## Ir migration along the Σ5 (210)[001] symmetric tilt grain boundary in fcc Rh
DFT (PBEsol) results
remark: the same calculation in r2SCAN missed its lab check; may depend on the cell's width
Em of the Ir–vacancy complex on Rh sites, ∥ [001]: 1.37 eV